Simulation summary

Within r2SCAN+rVV10, Ag2CuPuCl8 (space group P-1) is found to have a hole mass m<sub>h</sub> at 2 degrees from [1−10] of 0.91 mₑ, a hole mass 14° off the ab-plane normal of 3.3 mₑ and a hole mass m<sub>h</sub> at 14 degrees from [110] of 7.7 mₑ.
Within r2SCAN+U+rVV10, NH<sub>4</sub>FeCl<sub>4</sub> (space group I4<sub>1</sub>/a, #88) is found to have a basal-plane hole effective mass of 5.8 mₑ and an effective mass of holes in the c direction of 17 mₑ.
Cs<sub>2</sub>LiGeBr<sub>5</sub> (space group Cmc2<sub>1</sub>, #36) was studied in r2SCAN+rVV10, where its hole effective mass along a equals 1.2 mₑ, its effective mass of holes in the c direction equals 2.5 mₑ and its hole mass along the b-axis equals 9.1 mₑ.
Within r2SCAN+rVV10, InOBr (space group Pmmn) is found to have a hole effective mass along a of 0.58 mₑ, a hole mass along the b-axis of 1.6 mₑ and an effective mass of holes in the c direction of 5.1 mₑ.